clean α-Al2O3(0001) slab, surface Al atom (bonded to 3 O, and to N of the adsorbate; 0.6 Å above the adsorbate-free surface's top heavy atom; one of 2 alike) beside reacted SiMe2(NMe2)2 (split into C4H12NSi (on Al and O) and C2H6N (on Al)), θ = 0.73 nm⁻² | PBEsol ΔSCF on r²SCAN+rVV10 geometries (remark: its lab check passed, but had no case like this; other products may be lower) | Al 2p3/2 CLS relative to the substrate component -0.67 eV